{"compound": "SnGe2Si9", "space_group": "Cm", "method": "DFT-r2SCAN", "mean atomic volume [Å3/atom]": 21.6}
{"compound": "ordered Ta0.5Nb0.5Al3", "space_group": "C2/m", "system": "zinc on the aluminum site (next to 8 Al, 2 Nb and 2 Ta), 1/18 substitution", "method": "SCAN", "remark": "doubtful: it includes the strain energy of another functional's geometry", "substitution energy E_sub [eV]": 0.32}
{"compound": "BP", "space_group": "Imm2", "system": "neutral lithium interstitial, (110) biaxial strain ε = -1.2%, 32-atom cell, B-rich limit", "method": "PW91", "remark": "doubtful: it includes the strain energy of another functional's geometry", "energy of formation [eV]": 2.27}
{"compound": "zinc-blende AlP", "method": "PET-OMAD-S+D3(BJ) (machine-learned potential)", "mean atomic volume [Å3/atom]": 20.0}
{"compound": "(100)-oriented Cu3BrI2 surface", "space_group": "Imm2", "system": "6.3 Å thick layer", "method": "DFT-PBE", "conduction band minimum below the vacuum level [eV]": 3.93}
{"compound": "HfTiN (hafnium titanium nitride)", "space_group": "Cmmm", "system": "neutral nitrogen monovacancy (next to 4 Hf and 2 Ti), vs. pure elements, 24 atoms/cell", "method": "optB88-vdW", "remark": "doubtful: it includes the strain energy of another functional's geometry", "energy of formation [eV]": 4.61}
{"compound": "SiO2", "space_group": "Cc", "system": "(010) surface, 8.7 Å film", "method": "Vashishta (force field)", "γ_surf [J/m2]": 0.21, "lab value": "SiO2 (phase not stated): mean surface energy 0.2577 J/m² (powder, filler surface in air, sum of dispersion and polar components, gravimetric wetting measurement)"}
{"compound": "ordered Mg0.5Zn0.5O", "space_group": "P3m1", "system": "-1.5% biaxial strain in the (0001) plane", "method": "DFT (LDA)", "computed widest band gap in the vicinity of the Fermi level [eV]": 1.895, "computed E_gap (HOMO-LUMO) [eV]": 1.895, "lab value": "Mg0.5Zn0.5O (alloy): band gap 4.5 eV (film)"}
{"compound": "(110)-oriented chalcopyrite CuGaSe2 surface", "system": "7.9 Å thick layer", "method": "DFT-PBEsol", "IP [eV]": 5.18}
{"compound": "Pb3ZrTi2O9 (lead zirconium titanium oxide)", "space_group": "P4mm", "system": "neutral lead monovacancy (site 3 of 3), vs. pure elements, 30 atoms/cell", "method": "vdW-DF-cx", "remark": "doubtful: it includes the strain energy of another functional's geometry", "energy of formation [eV]": 5.60}
{"compound": "HfCoNiSi2", "space_group": "C2/m", "system": "neutral Hf vacancy, 30-atom cell", "method": "DFT-r2SCAN", "DOS within ~0.4 eV of EF [states/eV per atom]": 0.575}
{"compound": "(110)-oriented zinc-blende ZnS surface", "space_group": "F-43m", "system": "3.8 Å thick layer", "method": "DFT-PBE", "mean nearest-neighbour (NN) spacing [angstrom]": 2.266, "geometric slab thickness excluding atomic radii [angstrom]": 2.206, "min. internuclear distance [angstrom]": 2.266}
{"compound": "In3GaAlP4As", "space_group": "Cm", "method": "PET-OMat-S+D3(BJ) (machine-learned potential)", "mean atomic volume [Å3/atom]": 23.7}
{"compound": "B12AsP", "space_group": "R3m", "system": "neutral boron monovacancy (site 3 of 4), vs. pure elements, 56 atoms/cell", "method": "DFT-r2SCAN", "energy of formation [eV]": 5.12}
{"compound": "AgInTe2 (silver indium telluride)", "space_group": "R3m", "system": "(11-20) surface, 4.6 Å thick layer", "method": "PBE+D3(BJ)", "IP [eV]": 5.30}
{"compound": "TiGeSi2N4O2", "space_group": "P1", "method": "DFT-HSE06", "remark": "doubtful: it includes the strain energy of another functional's geometry", "mixing energy relative to GeSiN2O and TiSiN2O in the Cc structure [meV per atom]": 9.760}
{"compound": "Mg2GeSiO6", "space_group": "R3", "method": "MACE-MPA-0 (machine-learned potential)", "ΔEf [eV atom⁻¹]": -2.57}
{"compound": "AlScO3 (aluminum scandium oxide)", "space_group": "C2/m", "method": "DFT-PBE", "mean separation ⟨d⟩ between scandium and its 4 closest neighbors [angstrom]": 2.061}
{"compound": "MoSn2S6", "space_group": "C2/m", "system": "sheet, 2 layers", "method": "rev-vdW-DF2", "DOS within ~0.2 eV of EF [states/eV per atom]": 0.259, "highest spin moment of any atom [Bohr magnetons]": 0.000}
{"compound": "In2AlGaS6 (indium aluminum gallium sulfide)", "space_group": "R3", "method": "DFT (LDA)", "bulk modulus K [GPa]": 94}
{"compound": "Sc6GaTe2 (scandium gallium telluride)", "space_group": "P-62m", "method": "DFT-r2SCAN", "mean atomic volume [Å3/atom]": 22.5}
{"compound": "(111)-oriented vacancy-ordered double perovskite K2PtBr6 surface", "space_group": "Fm-3m", "system": "18.3 Å thick layer", "method": "HSE06@PBE", "computed energy band gap [eV]": 2.27}
{"compound": "HfGeSi4N8", "space_group": "Pm", "method": "PET-OMat-S (machine-learned potential)", "remark": "doubtful: the cell and its end members may not have kept one structure", "mixing energy relative to GeSi2N4 and HfSi2N4 in the P21/m structure [meV per atom]": 35.22}
{"compound": "Zr4MoC5 (zirconium molybdenum carbide)", "space_group": "R-3m", "system": "selenium on the carbon site (site 3 of 3), 20% Se substitution", "method": "DFT-r2SCAN", "DOS within ~0.4 eV of EF [states/eV per atom]": 0.434}
{"compound": "Be3ZnO4 (beryllium zinc oxide)", "space_group": "Amm2", "system": "nitrogen on the oxygen site (next to 4 Be), 1/16 substitution", "method": "DFT-PBE", "lattice constant a [angstrom]": 2.816, "b-axis lattice constant [angstrom]": 6.770, "lattice parameter c [angstrom]": 7.326, "average distance from the dopant site to its 4 nearest neighbors [angstrom]": 1.812, "relative variation of the volume per atom [%]": 0.977}
{"compound": "FeTeS", "space_group": "Pmn21", "system": "(100) surface, 3.6 Å film", "method": "LAK", "remark": "doubtful: it includes the strain energy of another functional's geometry", "γ_surf [J/m2]": 0.64}
{"compound": "(11-20)-oriented hexagonal-diamond Ge surface", "space_group": "P63/mmc", "system": "4.0 Å thick hydrogen-passivated film", "method": "DFT-r2SCAN", "IP [eV]": 5.55}
{"compound": "TiAl3", "space_group": "C2/m", "system": "Sc substituting for Ti, 1 in 6", "method": "DFT-PBEsol", "lattice constant a [angstrom]": 9.600, "b-axis lattice constant [angstrom]": 2.865, "lattice parameter c [angstrom]": 9.654, "average distance from the dopant site to its 12 nearest neighbors [angstrom]": 2.887, "relative variation of the volume per atom [%]": 1.657}
{"compound": "BaSrZrSnO6", "space_group": "Pmmm", "method": "mBJ", "remark": "doubtful", "hole conductivity effective mass (directional harmonic mean) [m_e]": 1.411}
{"compound": "(110)-oriented L10 MnGa surface", "space_group": "P4/mmm", "system": "5.6 Å thick layer", "method": "DFT (LDA)", "magnetic moment [μB/atom]": 1.16}
{"compound": "Rb2Sn2O3 (rubidium tin oxide)", "space_group": "R-3m", "system": "neutral rubidium monovacancy (site 2 of 2), 28-atom host supercell", "method": "DFT (LDA)", "computed widest band gap in the vicinity of the Fermi level [eV]": 1.401, "computed E_gap (HOMO-LUMO) [eV]": 0.000}
{"compound": "WMoGe2Si2", "space_group": "Cmmm", "system": "aluminum on the germanium site, 1/12 substitution", "method": "DFT-PBE", "DOS within ~0.4 eV of EF [states/eV per atom]": 0.209}